Calculated properties

- HNMe2 adsorbed on bare GaAs(110), coverage 0.74 per nm², intact: rev-vdW-DF2//r²SCAN+rVV10 (remark: the same calculation in r2SCAN+rVV10 missed its lab check) adsorption energy, defined as E(adsorbate/surface) − E(surface) − E(free adsorbate) -1.29 eV
- zinc-blende indium phosphide (F-43m), P_i, charge +2, spin 1/2, about C3v symmetry, nucleus: P with 4 In at 2.50 to 2.57 Å, 4.93 Å from the atom with the most spin, mean of 3 alike: HSE06 (remark: this charge is never the stable one; the isotropic part lacks core polarization) ³¹P principal hyperfine coupling constant (smallest in magnitude) 16.4 MHz, median-magnitude eigenvalue of A(³¹P) 16.4 MHz, largest-magnitude principal value of the ³¹P hyperfine tensor 27.6 MHz